Calculated properties

## orthorhombic Sr3B2N4 [P2_12_12_1]
r²SCAN results
electron effective mass m*: 0.47 m₀

## trigonal In2SrBaGe2 [P-3m1]
r²SCAN results
imaginary part of the dielectric constant due to interband transitions at 3 eV: 13
imaginary part of the dielectric constant due to interband transitions at 5 eV: 6.3

## tetragonal Ta2ScYGe2 [P4mm]
r²SCAN results
main component Vzz of the EFG tensor at Ta: 8.17 ×10²¹ V/m²
asymmetry parameter of the electric field gradient at Ta: 0.13
abs(CQ) for Ta: 626 MHz
position of the highest-frequency peak in the tantalum NQR spectrum: 134 MHz

## Al3BC3 [P63cm]
r2SCAN shifted to the HSE06 gap results
ordinary refractive index at 589 nm: 2.35
refractive index for 589 nm light polarised parallel to the c-axis: 2.91

## Y3PtGa3Si2 [P-62m]
r²SCAN results
optical absorption per unit volume of a small spherical particle in water between 400 and 700 nm: 9.9 μm²/μm³
optical absorption per unit volume of a small spherical particle in water between 700 and 1350 nm: 4.3 μm²/μm³

## tetragonal CoAgKBr4 [I-4]
r2SCAN+U+rVV10 results
calculated Eg (direct): 2.47 eV

## orthorhombic NH4HF2 [Pmna]
r2SCAN+rVV10 results
E(VB) − E(VB−1): 0.00 eV

## tetragonal Ru4MnTa5 [P4/mmm], 99Ru Mössbauer resonance
r²SCAN results
average Mössbauer isomer shift (IS) referenced to ruthenium metal: 0.00 mm/s

## rhombohedral Sc8CP3Se3 [R-3m]
r²SCAN results
mean atoms-in-molecules (AIM) basin volume for Sc: 12.3 Å^3
mean atoms-in-molecules (AIM) basin volume for C: 19.3 Å^3
mean atoms-in-molecules (AIM) basin volume for P: 29.8 Å^3
mean atoms-in-molecules (AIM) basin volume for Se: 30.9 Å^3

## tetragonal InAgY4 [P4/mmm]
r²SCAN results
density of electronic states at εF: 0.68 per eV per atom

## Sr2InS4 [P-1]
r2SCAN+rVV10 results
elastic constant C44: 21.8 GPa
elastic constant C55: 23.9 GPa
elastic constant C66: 23.6 GPa
elastic constant C14: -1.6 GPa
elastic constant C15: 0.5 GPa
elastic constant C16: 1.4 GPa

## Zr3Ta2Ge3 [P63/mcm]
r²SCAN results
average interband ε₂ between 800 and 2500 nm: 31

## monoclinic CeIBr3 [C2/m]
HSE06 results
calculated bandgap energy: 1.64 eV

## tetragonal Al8Cu4U [I4/mmm]
r²SCAN results
DOS(EF) (with SOC): 0.29 per eV per atom

## orthorhombic Ni2La6Ge [Immm]
r²SCAN results
bulk resistivity times mean free path along the axis where the product is largest: 37.6 ×10⁻¹⁶ Ω m²

## monoclinic Pt5Pd5Zr2 [C2/m]
r²SCAN results
average interband ε₂ between 800 and 2500 nm: 46

## wurtzite mercuric telluride
r2SCAN+rVV10 results
number of electrons in occupied 5d states per Hg atom: 10
band center ε_5d − EF of occupied Hg states: -7.10 eV
number of electrons in occupied 5s states per Te atom: 1.9
band center ε_5s − EF of occupied Te states: -11.36 eV
number of electrons in occupied 5p states per Te atom: 4.8
band center ε_5p − EF of occupied Te states: -2.49 eV

## monoclinic Bi2Pd4Ba3 [C2/m]
r2SCAN+rVV10 results
imaginary part of the dielectric constant due to interband transitions at 0.5 eV: 11
imaginary part of the dielectric constant due to interband transitions at 0.75 eV: 17
imaginary part of the dielectric constant due to interband transitions at 1 eV: 20
imaginary part of the dielectric constant due to interband transitions at 1.25 eV: 19
imaginary part of the dielectric constant due to interband transitions at 1.5 eV: 15
imaginary part of the dielectric constant due to interband transitions at 2 eV: 12

## La4Bi2PN2 [C2/m]
r2SCAN+rVV10 results
ωp: 2.20 eV
square root of the mean-square Fermi velocity: 4.52 ×10⁵ m/s
ρ·λ: 53.7 ×10⁻¹⁶ Ω m²
smallest principal plasma frequency: 0.66 eV
maximum plasma frequency: 3.50 eV
ρ0λ along the best axis: 26.0 ×10⁻¹⁶ Ω m²

## triclinic C2H7CmO8S [P-1]
r2SCAN+rVV10 results
mean net Bader charge per curium atom: 2.31 e
average net Bader charge per H atom: 0.40 e
average net Bader charge per C atom: 0.80 e
average net Bader charge per O atom: -1.35 e
average net Bader charge per S atom: 4.09 e

## orthorhombic Sr3Fe2CmO8 [Amm2]
r2SCAN+U results
mean atomic volume: 13.2 Å3/atom

## monoclinic Pt4Ca5 [C2/m]
r²SCAN results
modulus of rigidity: 22.7 GPa
Young's modulus E: 60.6 GPa
Poisson coefficient: 0.34
crystallographic density Dx: 7.58 g/cm3
bulk modulus: 61.4 GPa
universal anisotropy: 0.78

## orthorhombic InNi5La12 [Immm]
r²SCAN results
number of electrons in occupied 5d states per La atom: 2.3
band center ε_5d − EF of occupied La states: -1.50 eV
number of electrons in occupied 4f states per La atom: 0.2
band center ε_4f − EF of occupied La states: -1.37 eV
number of electrons in occupied 3d states per Ni atom: 8.8
band center ε_3d − EF of occupied Ni states: -2.15 eV

## Sr2PaScSb4 [P2/m]
r2SCAN+rVV10 results
hole effective mass along [101]: 0.45 m₀
hole effective mass along the b axis: 0.64 m₀
hole mass mh at 2 degrees from [10−1]: 2.2 m₀